Simulation summary

With rev-vdW-DF2, we obtain for the band of the C-C stretch of CH3 bonded to C (mixed with the wag of CH2 bonded to C and Si; one mode per cell) at the reacting site after the step Si-H* + Si(nPr)Cl3 → Si-Si(nPr)Cl2* + HCl on Si(100)-(2×1) with the dangling bond of each dimer atom saturated by H (1.2 nm² per periodic cell) (remark: the product may have lower forms) a harmonic frequency of 1019 1/cm.

With RPBE at r²SCAN's lattice, we obtain for B on Si's site next to interstitial H in α-quartz SiO2 (P3221) (charge 0, C1 symmetry, local vibrational mode: the 2nd highest of 7) (remark: its lab check passed, but had no case like this) a harmonic vibrational frequency of 1312 1/cm.

Calculations on the band of the up-and-down vibration of H bonded to three Co (mixed with the in-plane vibration of H bonded to three Co; 16 modes per cell) on Co(0001), with a full layer of H in fcc hollows (0.8 nm² per periodic cell) with GGA-PBEsol (remark: such values missed their lab check in r2SCAN+rVV10) yield an intensity-weighted band centre (harmonic) of 1220 1/cm.

With r²SCAN, we obtain for the (C_i + H_i) complex in 4H-SiC (4H polytype, charge -1, C1 symmetry, local vibrational mode: the 4th highest of 7 found about its light atoms, a bend or wag of H across its bond to C) (remark: further local modes may be missing) a harmonic vibrational frequency of 1089 1/cm.

With ωB97X-D3(BJ), we obtain for gaseous PdF3 (name: palladium trifluoride) a harmonic vibrational wavenumber (mode 1 of 6, in increasing order) of 75 1/cm, a harmonic vibrational wavenumber (mode 2 of 6, in increasing order) of 184 1/cm, a harmonic vibrational wavenumber (mode 3 of 6, in increasing order) of 208 1/cm, a harmonic vibrational wavenumber (mode 4 of 6, in increasing order) of 606 1/cm, a harmonic vibrational wavenumber (mode 5 of 6, in increasing order) of 653 1/cm and a harmonic vibrational wavenumber (mode 6 of 6, in increasing order) of 710 1/cm.

Calculations on the (Cl_O + H_i) complex in m-ZrO2 (charge 0, at a 3-fold site of O, C1 symmetry, local vibrational mode: the highest of 3) with r²SCAN yield a harmonic vibrational frequency of 1525 1/cm, a harmonic vibrational frequency (72-site supercell, single k-point) of 1506 1/cm and a harmonic frequency with the defect's H replaced by D of 1091 1/cm.

With rev-vdW-DF2, we obtain for the band of the Hf-Cl stretch of Cl bonded to Hf (the lower in wavenumber of 2 such; one mode per cell) at the reacting site after the step O-H* + HfCl4 → O-HfCl3* + HCl on Ge(100)-(2×1):H,OH (one of each per dimer, OH at the same end of every dimer in a row) (1.3 nm² per periodic cell) (remark: the product may have lower forms) a harmonic frequency of 293 1/cm.

Calculations on the band of the bend of NH bonded to two Si (2 modes per cell) at the reacting site before the step N-H* + SiH2I2 → N-SiH2I* + HI on β-Si3N4(0001) with 6.0 NH2/nm² and 6.0 NH/nm² (1.5 nm² per periodic cell) with rev-vdW-DF2 (remark: such values missed their lab check in r2SCAN+rVV10) yield an intensity-weighted band centre (harmonic) of 1185 1/cm.

Calculations on a gain peak (mostly the symmetric C-H stretch of CH3 bonded to C) in the infrared difference spectrum (after less before, reacting groups only, field normal to the surface, 20 cm-1 line width) of the step O-H* + ZnEt2 → O-ZnEt* + C2H6 on hydroxylated monoclinic HfO2(-111) slab carrying 2.3 bridging and 2.3 terminal OH groups per square nanometer (1.3 nm² per periodic cell) with r²SCAN+rVV10 (remark: such values missed their lab check in r2SCAN+rVV10; the product may have lower forms) yield a harmonic frequency of 2974 1/cm.

Calculations on a gain peak (mostly the antisymmetric C-H stretch of CH3 bonded to N) in the infrared difference spectrum (after less before, reacting groups only, field normal to the surface, 20 cm-1 line width) of the step O-H* + SiMe2(NMe2)2 → O-SiMe2(NMe2)* + HNMe2 on hydroxylated α-Al2O3(0001) (15.3 bridging OH/nm²) (1.4 nm² per periodic cell) with r²SCAN+rVV10 (remark: such values missed their lab check in r2SCAN+rVV10; the product may have lower forms) yield a harmonic frequency of 2989 1/cm.

Calculations on the band of the wag of NH2 bonded to Al and N (one mode per cell) at the reacting site after the step N2H4(g) → N2H3* + H* (at two bonded surface atoms (bare Al and bare N)) on clean AlN(10-10) (1.2 nm² per periodic cell) with r²SCAN+rVV10 (remark: the product may have lower forms) yield a harmonic frequency of 1196 1/cm and a harmonic frequency with H replaced by D of 873 1/cm.

Calculations on the band of the umbrella of GeH3 bonded to Si (one mode per cell) at the reacting site after the step GeH4(g) → GeH3* + H* (at the two atoms of one dimer (bare Si and bare Si)) on clean Si0.25Ge0.75(001)-2×1 (2.5 nm² per periodic cell) with r²SCAN+rVV10 (remark: the product may have lower forms) yield a harmonic frequency of 773 1/cm and a harmonic frequency with H replaced by D of 555 1/cm.

With RPBE at r²SCAN's lattice, we obtain for O on F's site next to a vacancy of F in CaF2 (Fm-3m) (charge 0, C2v symmetry, local vibrational mode: the 3rd highest of 3) (remark: may lie within the host's longitudinal optical band) a harmonic vibrational frequency of 446 1/cm.

Calculations on the band of the scissor of CH2 bonded to C and S (one mode per cell) at the reacting site after the step EtSH → SEt* + H* (EtSH dissociates at a bond to H) on bare (0001)-oriented Ru (1.0 nm² per periodic cell) with r²SCAN+rVV10 (remark: such values missed their lab check in r2SCAN+rVV10; the product may have lower forms) yield a harmonic frequency of 1439 1/cm.

Calculations on gaseous BBr2I (name: dibromoiodoborane) with ωB97X-D3(BJ) yield a harmonic vibrational wavenumber (mode 1 of 6, in increasing order) of 128 1/cm, a harmonic vibrational wavenumber (mode 2 of 6, in increasing order) of 140 1/cm, a harmonic vibrational wavenumber (mode 3 of 6, in increasing order) of 260 1/cm, a harmonic vibrational wavenumber (mode 4 of 6, in increasing order) of 366 1/cm, a harmonic vibrational wavenumber (mode 5 of 6, in increasing order) of 808 1/cm and a harmonic vibrational wavenumber (mode 6 of 6, in increasing order) of 855 1/cm.

Calculations on the band of the In-O stretch of OH bonded to Hf and In (mixed with the skeletal bend at Hf bonded to three Cl and two O; skeletal bend at OH bonded to three In; one mode per cell) at the reacting site after the step O-H* + HfCl4 → O-HfCl3* + HCl on hydroxyl-terminated bixbyite In2O3(111) with 3.4 bridging OH groups per square nanometer (1.8 nm² per periodic cell) with GGA-PBEsol (remark: such values missed their lab check in r2SCAN+rVV10; the product may have lower forms; less sure, as it couples to atoms that were held) yield a harmonic frequency of 387 1/cm.

Calculations on the (F_i + H_i) complex in GaN (charge 0, Cs symmetry, local vibrational mode: the 2nd highest of 8, a bend or wag of H across its bond to N) with RPBE at r²SCAN's lattice yield a harmonic vibrational frequency of 1028 1/cm.

With ωB97X-D3(BJ), we obtain for gaseous PF2Cl⁺ (doublet, cation of: chlorodifluorophosphine) a harmonic vibrational wavenumber (mode 1 of 6, in increasing order) of 254 1/cm, a harmonic vibrational wavenumber (mode 2 of 6, in increasing order) of 316 1/cm, a harmonic vibrational wavenumber (mode 3 of 6, in increasing order) of 403 1/cm, a harmonic vibrational wavenumber (mode 4 of 6, in increasing order) of 638 1/cm, a harmonic vibrational wavenumber (mode 5 of 6, in increasing order) of 996 1/cm and a harmonic vibrational wavenumber (mode 6 of 6, in increasing order) of 1065 1/cm.

Calculations on the band of the Mo-Cl stretch of Cl bonded to Mo (mixed with the skeletal bend at Mo bonded to C, Cl and two O; one mode per cell) at the reacting site after the step C-H* + MoO2Cl2 → C-MoO2Cl* + HCl on diamond C(111):H surface (one H per top-layer C) (0.9 nm² per periodic cell) with GGA-PBEsol (remark: the product may have lower forms) yield a harmonic frequency of 415 1/cm.

With ωB97X-D3(BJ), we obtain for gaseous TiHCl (name: chlorohydridotitanium) a harmonic vibrational wavenumber (mode 1 of 3, in increasing order) of 291 1/cm, a harmonic vibrational wavenumber (mode 2 of 3, in increasing order) of 423 1/cm and a harmonic vibrational wavenumber (mode 3 of 3, in increasing order) of 1619 1/cm.

With ωB97X-D3(BJ), we obtain for gaseous OsCl3⁻ (quintet, anion of: osmium trichloride) a harmonic vibrational wavenumber (mode 1 of 6, in increasing order) of 30 1/cm, a harmonic vibrational wavenumber (mode 2 of 6, in increasing order) of 33 1/cm, a harmonic vibrational wavenumber (mode 3 of 6, in increasing order) of 86 1/cm, a harmonic vibrational wavenumber (mode 4 of 6, in increasing order) of 302 1/cm, a harmonic vibrational wavenumber (mode 5 of 6, in increasing order) of 303 1/cm and a harmonic vibrational wavenumber (mode 6 of 6, in increasing order) of 316 1/cm.

With ωB97X-D3(BJ), we obtain for gaseous SbH2⁺ (singlet, cation of: antimony dihydride) a harmonic vibrational wavenumber (mode 1 of 3, in increasing order) of 882 1/cm, a harmonic vibrational wavenumber (mode 2 of 3, in increasing order) of 2066 1/cm and a harmonic vibrational wavenumber (mode 3 of 3, in increasing order) of 2071 1/cm.

With ωB97X-D3(BJ), we obtain for gaseous GeO2⁺ (doublet, cation of: germanium dioxide) a harmonic vibrational wavenumber (mode 1 of 4, in increasing order) of 170 1/cm, a harmonic vibrational wavenumber (mode 2 of 4, in increasing order) of 185 1/cm, a harmonic vibrational wavenumber (mode 3 of 4, in increasing order) of 729 1/cm and a harmonic vibrational wavenumber (mode 4 of 4, in increasing order) of 1074 1/cm.